Computed values

RhAg₂Zn₅ (space group I4/mmm, tetragonal) / r2SCAN / unscreened plasma energy of free electrons: 6.50 eV / least unscreened plasma energy over polarisations: 4.99 eV / lowest plasmon: 12.19 eV / plasmonic quality −ε1/ε2 at 633 nm: 0.65 / sunlight absorbed by an opaque piece: 32 % / daylight through a 10 nm film: 32 %
SmCoC2 (space group Amm2) / r2SCAN / unscreened plasma energy of free electrons: 2.14 eV / least unscreened plasma energy over polarisations: 2.04 eV / lowest plasmon: 14.41 eV / sunlight absorbed by an opaque piece: 56 % / daylight through a 10 nm film: 38 % / width of hyperbolic range: 0.00 eV
La₈MgAl₇O₂₄ (space group Pm3̄m, cubic) / r2SCAN / unscreened plasma energy of free electrons: 1.27 eV / lowest plasmon: 0.70 eV / width of clear window above plasmon: 4.32 eV / sunlight absorbed by an opaque piece: 88 % / daylight through a 10 nm film: 96 % / mean interband ε2 from 800 to 2500 nm: 0.30
NbMoB2 (space group Pmc21) / r2SCAN / unscreened plasma energy of free electrons: 5.43 eV / least unscreened plasma energy over polarisations: 5.12 eV / lowest plasmon: 23.90 eV / sunlight absorbed by an opaque piece: 40 % / daylight through a 10 nm film: 23 % / width of hyperbolic range: 0.00 eV
Pd₂Zn₂In (space group P4/mbm, tetragonal) / r2SCAN / unscreened plasma energy of free electrons: 6.78 eV / least unscreened plasma energy over polarisations: 6.41 eV / lowest plasmon: 11.78 eV / plasmonic quality −ε1/ε2 at 633 nm: 0.53 / sunlight absorbed by an opaque piece: 31 % / daylight through a 10 nm film: 27 %
Ni₂AsTe (space group P6̄m2, hexagonal) / r2SCAN / unscreened plasma energy of free electrons: 5.72 eV / least unscreened plasma energy over polarisations: 5.61 eV / lowest plasmon: 19.77 eV / plasmonic quality −ε1/ε2 at 633 nm: 0.73 / sunlight absorbed by an opaque piece: 31 % / daylight through a 10 nm film: 31 %
ScCu2Si3 (space group C2/m) / r2SCAN / unscreened plasma energy of free electrons: 3.69 eV / least unscreened plasma energy over polarisations: 2.58 eV / lowest plasmon: 17.39 eV / sunlight absorbed by an opaque piece: 43 % / daylight through a 10 nm film: 18 % / width of hyperbolic range: 0.00 eV
BaPt₂ZnIn (space group I4̄m2, tetragonal) / r2SCAN / unscreened plasma energy of free electrons: 5.19 eV / least unscreened plasma energy over polarisations: 4.92 eV / lowest plasmon: 11.26 eV / plasmonic quality −ε1/ε2 at 633 nm: 0.42 / sunlight absorbed by an opaque piece: 40 % / daylight through a 10 nm film: 38 %
BaSrZn3 (space group Cmcm) / r2SCAN+rVV10 / unscreened plasma energy of free electrons: 3.61 eV / least unscreened plasma energy over polarisations: 2.49 eV / lowest plasmon: 9.64 eV / plasmonic quality −ε1/ε2 at 633 nm: 1.3 / sunlight absorbed by an opaque piece: 32 % / daylight through a 10 nm film: 47 %
Ca₂MgAg (space group P4/mmm, tetragonal) / r2SCAN / unscreened plasma energy of free electrons: 5.54 eV / least unscreened plasma energy over polarisations: 5.29 eV / lowest plasmon: 9.83 eV / plasmonic quality −ε1/ε2 at 633 nm: 1.0 / sunlight absorbed by an opaque piece: 28 % / daylight through a 10 nm film: 48 %
LaTc2C2 (space group Fddd) / r2SCAN / unscreened plasma energy of free electrons: 2.63 eV / least unscreened plasma energy over polarisations: 2.19 eV / lowest plasmon: 14.65 eV / sunlight absorbed by an opaque piece: 48 % / daylight through a 10 nm film: 28 % / width of hyperbolic range: 0.00 eV
Ag2ZnAl3 (space group P63/mmc) / r2SCAN / unscreened plasma energy of free electrons: 6.38 eV / least unscreened plasma energy over polarisations: 5.34 eV / lowest plasmon: 13.07 eV / plasmonic quality −ε1/ε2 at 633 nm: 1.0 / sunlight absorbed by an opaque piece: 20 % / daylight through a 10 nm film: 14 %
Zr₃IrN (space group Cmcm, orthorhombic) / r2SCAN / unscreened plasma energy of free electrons: 3.37 eV / least unscreened plasma energy over polarisations: 2.82 eV / lowest plasmon: 13.99 eV / plasmonic quality −ε1/ε2 at 633 nm: 0.04 / sunlight absorbed by an opaque piece: 45 % / daylight through a 10 nm film: 27 %
Sr₂MgCuZn₂ (space group Ibam, orthorhombic) / r2SCAN / unscreened plasma energy of free electrons: 3.53 eV / least unscreened plasma energy over polarisations: 2.32 eV / lowest plasmon: 9.82 eV / plasmonic quality −ε1/ε2 at 633 nm: 0.58 / sunlight absorbed by an opaque piece: 34 % / daylight through a 10 nm film: 31 %
Ba₂PtZn₃Ga₄ (space group P4̄m2, tetragonal) / r2SCAN / unscreened plasma energy of free electrons: 4.66 eV / least unscreened plasma energy over polarisations: 3.15 eV / lowest plasmon: 11.13 eV / plasmonic quality −ε1/ε2 at 633 nm: 0.47 / sunlight absorbed by an opaque piece: 37 % / daylight through a 10 nm film: 28 %
BaAu₁₀Bi (space group Pmmm, orthorhombic) / r2SCAN / unscreened plasma energy of free electrons: 3.95 eV / least unscreened plasma energy over polarisations: 3.50 eV / plasmonic quality −ε1/ε2 at 633 nm: 0.42 / sunlight absorbed by an opaque piece: 38 % / daylight through a 10 nm film: 30 % / width of hyperbolic range: 0.00 eV